Calculated properties

CaZn2 (No. 74) (r2SCAN-optimized geometry with lattice parameters a < b < c) was studied in PBEsol + Boltzmann transport with a constant mean free path (remark: not checked against measurements), where its transverse orbital magnetoresistance Δρ/ρ at Bλ = 100 T nm (averaged over three axes) equals 2.8 %, its transverse orbital magnetoresistance Δρ/ρ at Bλ = 1000 T nm (averaged over three axes) equals 60 %, its three-axis-averaged longitudinal orbital magnetoresistance at Bλ = 100 T·nm equals 1.8 % and its three-axis-averaged longitudinal orbital magnetoresistance at Bλ = 1000 T·nm equals 28 %.

Within r2SCAN + Boltzmann transport with a constant mean free path, antiperovskite Sc3SnC (DFT-r2SCAN optimised crystal structure) (remark: not checked against measurements) is found to have a transverse orbital magnetoresistance Δρ/ρ at Bλ = 100 T nm (averaged over three axes) of 0.27 %, a transverse orbital magnetoresistance Δρ/ρ at Bλ = 1000 T nm (averaged over three axes) of 13 %, a three-axis-averaged longitudinal orbital magnetoresistance at Bλ = 100 T·nm of 0.058 % and a three-axis-averaged longitudinal orbital magnetoresistance at Bλ = 1000 T·nm of 1.6 %.

Within HSE06 + Boltzmann transport with a constant mean free path, Li5In4 (No. 164) (DFT-r2SCAN optimised crystal structure) (remark: not checked against measurements) is found to have a transverse orbital magnetoresistance Δρ/ρ at Bλ = 100 T nm (averaged over three axes) of 1.7 %, a transverse orbital magnetoresistance Δρ/ρ at Bλ = 1000 T nm (averaged over three axes) of 34 %, a three-axis-averaged longitudinal orbital magnetoresistance at Bλ = 100 T·nm of 0.85 % and a three-axis-averaged longitudinal orbital magnetoresistance at Bλ = 1000 T·nm of 27 %.

Within r2SCAN with spin–orbit coupling + Boltzmann transport with a constant mean free path, BaZnPb (P63/mmc) (r2SCAN structure) (remark: not checked against measurements) is found to have a transverse orbital magnetoresistance Δρ/ρ at Bλ = 100 T nm (averaged over three axes) of 1.7 %, a transverse orbital magnetoresistance Δρ/ρ at Bλ = 1000 T nm (averaged over three axes) of 89 %, a three-axis-averaged longitudinal orbital magnetoresistance at Bλ = 100 T·nm of 0.12 % and a three-axis-averaged longitudinal orbital magnetoresistance at Bλ = 1000 T·nm of 2.3 %.

Zr3Cu4Si6 (I4/mmm) (r2SCAN structure) was studied in PBEsol + Boltzmann transport with a constant mean free path (remark: not checked against measurements), where its transverse orbital magnetoresistance Δρ/ρ at Bλ = 100 T nm (averaged over three axes) equals 3.3 %, its transverse orbital magnetoresistance Δρ/ρ at Bλ = 1000 T nm (averaged over three axes) equals 79 %, its three-axis-averaged longitudinal orbital magnetoresistance at Bλ = 100 T·nm equals 1.5 % and its three-axis-averaged longitudinal orbital magnetoresistance at Bλ = 1000 T·nm equals 21 %.

Within LAK + Boltzmann transport with a constant mean free path, Y3SnC (No. 221) (DFT-r2SCAN optimised crystal structure) (remark: not checked against measurements) is found to have a transverse orbital magnetoresistance Δρ/ρ at Bλ = 100 T nm (averaged over three axes) of 0.38 %, a transverse orbital magnetoresistance Δρ/ρ at Bλ = 1000 T nm (averaged over three axes) of 15 %, a three-axis-averaged longitudinal orbital magnetoresistance at Bλ = 100 T·nm of 0.073 % and a three-axis-averaged longitudinal orbital magnetoresistance at Bλ = 1000 T·nm of 2.4 %.

Y3Os (No. 62) (geometry optimized at the r²SCAN level, axis convention c < a < b) was studied in r2SCAN with spin–orbit coupling + Boltzmann transport with a constant mean free path (remark: not checked against measurements), where its transverse orbital magnetoresistance Δρ/ρ at Bλ = 100 T nm (averaged over three axes) equals 4.1 %, its transverse orbital magnetoresistance Δρ/ρ at Bλ = 1000 T nm (averaged over three axes) equals 110 %, its three-axis-averaged longitudinal orbital magnetoresistance at Bλ = 100 T·nm equals 1.8 % and its three-axis-averaged longitudinal orbital magnetoresistance at Bλ = 1000 T·nm equals 32 %.

L12 LuPt3 (Pm-3m) (r2SCAN structure) was studied in PBEsol + Boltzmann transport with a constant mean free path (remark: not checked against measurements), where its transverse orbital magnetoresistance Δρ/ρ at Bλ = 100 T nm (averaged over three axes) equals 0.88 %, its transverse orbital magnetoresistance Δρ/ρ at Bλ = 1000 T nm (averaged over three axes) equals 27 %, its three-axis-averaged longitudinal orbital magnetoresistance at Bλ = 100 T·nm equals 0.60 % and its three-axis-averaged longitudinal orbital magnetoresistance at Bλ = 1000 T·nm equals 22 %.